Sc5Pt4Sn (P4/mmm) by r2SCAN meta-GGA → resistivity times mean free path along worst axis 34.5 ×10⁻¹⁶ Ω m²
LaNiSb$_{2}$ (P4/nmm, #129) by r2SCAN meta-GGA → resistivity times mean free path along worst axis 65.1 ×10⁻¹⁶ Ω m²
Pt$_{3}$Te$_{8}$ (R$\bar{3}$, #148) by r2SCAN+rVV10 → resistivity times mean free path along worst axis 22.5 ×10⁻¹⁶ Ω m²
Ca$_{3}$Ag$_{2}$Zn (P4/mmm, #123) by r2SCAN meta-GGA → resistivity times mean free path along worst axis 10.5 ×10⁻¹⁶ Ω m²
TlV$_{3}$S$_{5}$ (C2/m, #12) by r2SCAN meta-GGA → resistivity times mean free path along worst axis 510 ×10⁻¹⁶ Ω m², spin polarisation of current 100 %
Ba$_{2}$AlGe (Amm2, #38) by r2SCAN meta-GGA → resistivity times mean free path along worst axis 292 ×10⁻¹⁶ Ω m², spin polarisation of current 18 %
HfTa$_{2}$Ga$_{4}$ (I4/mmm, #139) by r2SCAN meta-GGA → resistivity times mean free path along worst axis 38.5 ×10⁻¹⁶ Ω m²
Mg6Ga5N (R-3c) by r2SCAN meta-GGA → resistivity times mean free path along worst axis 32.1 ×10⁻¹⁶ Ω m²
Zr$_{2}$RuAu (P4/mmm, #123) by r2SCAN meta-GGA → resistivity times mean free path along worst axis 13.4 ×10⁻¹⁶ Ω m²
Co3Ni4Ir2 (C2/m) by r2SCAN meta-GGA → resistivity times mean free path along worst axis 12.1 ×10⁻¹⁶ Ω m², spin polarisation of current 44 %
Ba$_{5}$Mg$_{4}$Au$_{4}$ (I4/m, #87) by r2SCAN meta-GGA → resistivity times mean free path along worst axis 27.8 ×10⁻¹⁶ Ω m²
LaZnSn (P6$_{3}$/mmc, #194) by r2SCAN meta-GGA → resistivity times mean free path along worst axis 136 ×10⁻¹⁶ Ω m²
Zr$_{3}$PtC (Cmcm, #63) by r2SCAN meta-GGA → resistivity times mean free path along worst axis 36.6 ×10⁻¹⁶ Ω m²
VCr2Ir3 (Cmmm) by r2SCAN meta-GGA → resistivity times mean free path along worst axis 17.2 ×10⁻¹⁶ Ω m²
TaNb5W2 (I4/mmm) by r2SCAN meta-GGA → resistivity times mean free path along worst axis 7.00 ×10⁻¹⁶ Ω m²
Pd$_{5}$Ag$_{2}$Sn (I4/mmm, #139) by r2SCAN meta-GGA → resistivity times mean free path along worst axis 31.1 ×10⁻¹⁶ Ω m²
Ca$_{3}$Au$_{2}$Al$_{3}$ (Pnma, #62) by r2SCAN meta-GGA → resistivity times mean free path along worst axis 27.4 ×10⁻¹⁶ Ω m²
Fe3C-type Pt$_{3}$Si by r2SCAN meta-GGA → resistivity times mean free path along worst axis 35.3 ×10⁻¹⁶ Ω m²
CaCu$_{4}$Si$_{2}$ (I4/mcm, #140) by r2SCAN meta-GGA → resistivity times mean free path along worst axis 16.0 ×10⁻¹⁶ Ω m²
Sc$_{3}$Zn$_{7}$Al$_{2}$ (R$\bar{3}$m, #166) by r2SCAN meta-GGA → resistivity times mean free path along worst axis 17.8 ×10⁻¹⁶ Ω m²
TiCuSiP (P4/nmm) by r2SCAN meta-GGA → resistivity times mean free path along worst axis 40.9 ×10⁻¹⁶ Ω m²
Ca$_{2}$Ni$_{4}$GaAs$_{3}$ (P$\bar{4}$m2, #115) by r2SCAN meta-GGA → resistivity times mean free path along worst axis 14.8 ×10⁻¹⁶ Ω m²
hexagonal BaVSe$_{3}$ by r2SCAN meta-GGA → resistivity times mean free path along worst axis 53.8 ×10⁻¹⁶ Ω m², spin polarisation of current 91 %
Zr$_{3}$IrS (Cmcm, #63) by r2SCAN meta-GGA → resistivity times mean free path along worst axis 35.7 ×10⁻¹⁶ Ω m²
V$_{2}$W$_{4}$Mo (P1, #1) by r2SCAN meta-GGA → resistivity times mean free path along worst axis 10.7 ×10⁻¹⁶ Ω m²
TaNiZn (P$\bar{6}$2m, #189) by r2SCAN meta-GGA → resistivity times mean free path along worst axis 53.2 ×10⁻¹⁶ Ω m²
Pd2RhO6 (P42/mnm) by r2SCAN meta-GGA → resistivity times mean free path along worst axis 22.3 ×10⁻¹⁶ Ω m², spin polarisation of current 37 %
Ba6Rh2As (C2/m) by r2SCAN+rVV10 → resistivity times mean free path along worst axis 123 ×10⁻¹⁶ Ω m², spin polarisation of current 2 %
CaYIr2Ge4 (Immm) by r2SCAN meta-GGA → resistivity times mean free path along worst axis 40.0 ×10⁻¹⁶ Ω m²
Sr$_{3}$CaLa$_{2}$Te$_{6}$ (C2/m, #12) by r2SCAN+rVV10 → resistivity times mean free path along worst axis 42.4 ×10⁻¹⁶ Ω m²
ScCoSn (P-62m) by r2SCAN meta-GGA → resistivity times mean free path along worst axis 67.2 ×10⁻¹⁶ Ω m²
La$_{2}$Cu$_{2}$Al (Immm, #71) by r2SCAN meta-GGA → resistivity times mean free path along worst axis 16.5 ×10⁻¹⁶ Ω m²